{"formula": "adsorbed SF₆ on β-Si₃N₄(0001) with surface densities of 6.0 nm⁻² OH and 6.0 nm⁻² NH", "case": "adsorbed without dissociation, 0.67/nm²", "xc": "r2SCAN+rVV10", "remark": "not checked against measurements; the surface is metastable, as it has a lower form", "adsorption energy E_ads (negative = exothermic) [eV]": -0.30}
{"formula": "MgCp2 adsorbed on bare α-Al2O3(0001)", "case": "adsorbed without dissociation, 0.73/nm²", "xc": "HSE06-D3//r2SCAN+rVV10", "remark": "not checked against measurements; partly dissociated, with a bond stretched by over 18%", "adsorption energy E_ads (negative = exothermic) [eV]": -3.95}
{"formula": "EtCOOH adsorbed on α-quartz SiO2(0001) with 9.7 geminal silanols per nm²", "case": "adsorbed without dissociation, 0.70/nm²", "xc": "RPBE-D3//r2SCAN+rVV10", "remark": "the same calculation in r2SCAN+rVV10 missed its lab check", "adsorption energy E_ads (negative = exothermic) [eV]": -0.55}
{"formula": "SiH(CH₃)₃ on the (0001) surface of ruthenium", "xc": "rev-vdW-DF2", "remark": "this method missed its lab check", "E_ads (negative if bound) [eV]": -0.42, "reaction energy to form it from the gases CH₄, SiH₄ and H₂ [eV]": 0.26}
{"formula": "NF3 adsorbed on bare AlN(10-10)", "case": "coverage 1.08 per nm², intact", "xc": "rev-vdW-DF2//r2SCAN+rVV10", "remark": "not checked against measurements; at best metastable, as a reacted form is lower in r2SCAN+rVV10", "adsorption energy E_ads (negative = exothermic) [eV]": -0.38}
{"formula": "Si(OEt)4 adsorbed on TiN(111), with a full layer of O in the places of the next N, and H on one O in three", "case": "coverage 0.62 per nm², intact", "xc": "r2SCAN+rVV10", "remark": "not checked against measurements; an idealized termination", "adsorption energy E_ads (negative = exothermic) [eV]": -1.28}
{"formula": "InMe3 adsorbed on bare monoclinic HfO2(-111)", "case": "adsorbed without dissociation, 0.76/nm²", "xc": "RPBE-D3//r2SCAN+rVV10", "remark": "not checked against measurements", "adsorption energy E_ads (negative = exothermic) [eV]": -1.03}
{"formula": "adsorbed MoO₂I₂ on Si-terminated Mo₃Si(110)", "xc": "r2SCAN+rVV10//rev-vdW-DF2", "remark": "the same calculation in rev-vdW-DF2 missed its lab check", "E_ads (negative if bound) [eV]": -4.19, "reaction energy to form it from solid molybdenum and gaseous HI, H₂O and H₂ [eV]": -4.60}
{"formula": "MoO2F adsorbed on Mo(110) precovered with 16.9 Si per nm²", "case": "1.12 nm² cell", "xc": "rev-vdW-DF2", "remark": "this method missed its lab check on clean surfaces; the surface itself rearranges; the layer rearranges into a higher form than its reference, and a lower one may exist; an adsorbed state may be short-lived", "E_ads (negative if bound) [eV]": -3.16, "change in adsorption energy relative to the clean surface (positive = weaker binding) [eV]": 2.15}
{"formula": "SiH4 adsorbed on a free monolayer of MoS2, with one top S in 16 missing", "case": "coverage 0.72 per nm², intact", "xc": "ωB97M-V//r2SCAN+rVV10", "remark": "not checked against measurements", "adsorption energy E_ads (negative = exothermic) [eV]": -0.23}
{"formula": "AlCl₃ over fluorinated c-In₂O₃(111) (bixbyite, 10.1 F per nm²)", "case": "adsorbed without dissociation, 0.56/nm²", "xc": "ωB97M-V//r2SCAN+rVV10", "remark": "not checked against measurements; one of several forms of this termination; counts from the monomer, though the vapour can be largely dimers; a bond of the surface opens", "adsorption energy E_ads (negative = exothermic) [eV]": -2.86}
{"formula": "NiCp2 adsorbed on Ni/Si-terminated NiSi(111) precovered with 1.3 (Cp) per nm²", "case": "1.54 nm² cell", "xc": "rev-vdW-DF2", "remark": "this method missed its lab check on clean surfaces", "E_ads (negative if bound) [eV]": -1.53, "change in adsorption energy relative to the clean surface (positive = weaker binding) [eV]": 0.37}